We ran G0W0 from r2SCAN on A15 Mo3Ge and found that its lifetime of electrons at 2 eV by G0W0 is 9.3 fs, its inelastic mean free path of electrons at 2 eV by G0W0 is 3.1 nm, its inelastic mean free path of electrons at 5 eV by G0W0 is 0.8 nm, its lifetime of holes at 2 eV by G0W0 is 15.3 fs and its inelastic mean free path of holes at 2 eV by G0W0 is 4.3 nm.
We ran G0W0 from r2SCAN on SnTa2Se4 [#44] and found that its lifetime of electrons at 2 eV by G0W0 is 7.8 fs, its inelastic mean free path of electrons at 2 eV by G0W0 is 2.2 nm, its inelastic mean free path of electrons at 5 eV by G0W0 is 0.8 nm, its lifetime of holes at 2 eV by G0W0 is 10.3 fs and its inelastic mean free path of holes at 2 eV by G0W0 is 3.15 nm.
When D019 WIr3 is calculated with G0W0 from r2SCAN, the lifetime of electrons at 2 eV by G0W0 is 7.5 fs, the inelastic mean free path of electrons at 2 eV by G0W0 is 2.7 nm, the inelastic mean free path of electrons at 5 eV by G0W0 is 1.6 nm, the lifetime of holes at 2 eV by G0W0 is 11.7 fs and the inelastic mean free path of holes at 2 eV by G0W0 is 4.5 nm.
When LaPt5 [#191] (start: r²SCAN) is calculated with G0W0 from r2SCAN, the lifetime of electrons at 2 eV by G0W0 is 12.0 fs, the inelastic mean free path of electrons at 2 eV by G0W0 is 3.6 nm, the lifetime of holes at 2 eV by G0W0 is 4.9 fs, the inelastic mean free path of holes at 2 eV by G0W0 is 1.1 nm and the inelastic mean free path of electrons at 5 eV by G0W0 is 1.5 nm.
When YZrN2 [#166] is calculated with G0W0 from r2SCAN, the lifetime of electrons at 2 eV by G0W0 is 6.1 fs, the inelastic mean free path of electrons at 2 eV by G0W0 is 4.5 nm, the inelastic mean free path of electrons at 5 eV by G0W0 is 1.3 nm, the lifetime of holes at 2 eV by G0W0 is 5.5 fs and the inelastic mean free path of holes at 2 eV by G0W0 is 3.9 nm.
We ran G0W0 from r2SCAN on inverse perovskite Sc3AlN and found that its lifetime of electrons at 2 eV by G0W0 is 3.29 fs, its inelastic mean free path of electrons at 2 eV by G0W0 is 0.9 nm, its inelastic mean free path of electrons at 5 eV by G0W0 is 0.3 nm, its lifetime of holes at 2 eV by G0W0 is 5.1 fs and its inelastic mean free path of holes at 2 eV by G0W0 is 1.8 nm.
When Ca2Ni2In [#15] is calculated with G0W0 from r2SCAN, the lifetime of electrons at 2 eV by G0W0 is 5.7 fs, the inelastic mean free path of electrons at 2 eV by G0W0 is 1.6 nm, the inelastic mean free path of electrons at 5 eV by G0W0 is 0.4 nm, the lifetime of holes at 2 eV by G0W0 is 3.1 fs and the inelastic mean free path of holes at 2 eV by G0W0 is 0.3 nm.
When NbV2C [#63] is calculated with G0W0 from r2SCAN, the lifetime of electrons at 2 eV by G0W0 is 8.8 fs, the inelastic mean free path of electrons at 2 eV by G0W0 is 2.3 nm, the inelastic mean free path of electrons at 5 eV by G0W0 is 0.4 nm, the lifetime of holes at 2 eV by G0W0 is 5.5 fs and the inelastic mean free path of holes at 2 eV by G0W0 is 1.2 nm.
When PdZnIn [#62] (start: r²SCAN) is calculated with G0W0 from r2SCAN, the lifetime of electrons at 2 eV by G0W0 is 16.0 fs, the inelastic mean free path of electrons at 2 eV by G0W0 is 15.1 nm, the lifetime of holes at 2 eV by G0W0 is 13.9 fs, the inelastic mean free path of holes at 2 eV by G0W0 is 7.4 nm and the inelastic mean free path of electrons at 5 eV by G0W0 is 3.3 nm.
We ran G0W0 from r2SCAN on MgAuZn [#62] (start: r²SCAN) and found that its lifetime of electrons at 2 eV by G0W0 is 8.6 fs, its inelastic mean free path of electrons at 2 eV by G0W0 is 8.6 nm, its lifetime of holes at 2 eV by G0W0 is 7.1 fs, its inelastic mean free path of holes at 2 eV by G0W0 is 6.6 nm and its inelastic mean free path of electrons at 5 eV by G0W0 is 2.87 nm.
We ran G0W0 from r2SCAN on Pd5ZnSe [#123] and found that its lifetime of electrons at 2 eV by G0W0 is 9.7 fs, its inelastic mean free path of electrons at 2 eV by G0W0 is 8.1 nm, its inelastic mean free path of electrons at 5 eV by G0W0 is 2.12 nm, its lifetime of holes at 2 eV by G0W0 is 4.3 fs and its inelastic mean free path of holes at 2 eV by G0W0 is 0.9 nm.
When PdPtTe [#129] is calculated with G0W0 from r2SCAN, the lifetime of electrons at 2 eV by G0W0 is 6.7 fs, the inelastic mean free path of electrons at 2 eV by G0W0 is 4.2 nm, the inelastic mean free path of electrons at 5 eV by G0W0 is 1.3 nm, the lifetime of holes at 2 eV by G0W0 is 3.7 fs and the inelastic mean free path of holes at 2 eV by G0W0 is 0.7 nm.
We ran G0W0 from r2SCAN on Pt3Cu [#65] and found that its lifetime of electrons at 2 eV by G0W0 is 6.6 fs, its inelastic mean free path of electrons at 2 eV by G0W0 is 7.6 nm, its inelastic mean free path of electrons at 5 eV by G0W0 is 3.0 nm, its lifetime of holes at 2 eV by G0W0 is 2.2 fs and its inelastic mean free path of holes at 2 eV by G0W0 is 0.7 nm.
We ran G0W0 from r2SCAN on orthorhombic platinum monosilicide (start: r²SCAN) and found that its lifetime of electrons at 2 eV by G0W0 is 9.0 fs, its inelastic mean free path of electrons at 2 eV by G0W0 is 6.5 nm, its lifetime of holes at 2 eV by G0W0 is 14.3 fs, its inelastic mean free path of holes at 2 eV by G0W0 is 6.9 nm and its inelastic mean free path of electrons at 5 eV by G0W0 is 2.2 nm.
When CrB-type vanadium monoboride [#63] is calculated with G0W0 from r2SCAN, the lifetime of electrons at 2 eV by G0W0 is 8.3 fs, the inelastic mean free path of electrons at 2 eV by G0W0 is 2.1 nm, the inelastic mean free path of electrons at 5 eV by G0W0 is 0.5 nm, the lifetime of holes at 2 eV by G0W0 is 10.2 fs and the inelastic mean free path of holes at 2 eV by G0W0 is 2.51 nm.
We ran G0W0 from r2SCAN on Fe3Co [#123] (start: r²SCAN) and found that its lifetime of electrons at 2 eV by G0W0 is 8.8 fs, its inelastic mean free path of electrons at 2 eV by G0W0 is 2.6 nm, its lifetime of holes at 2 eV by G0W0 is 7.7 fs, its inelastic mean free path of holes at 2 eV by G0W0 is 1.2 nm, its inelastic mean free path of electrons at 5 eV by G0W0 is 1.2 nm and its ratio of majority to minority electrons' paths at 2 eV by G0W0 is 10.3.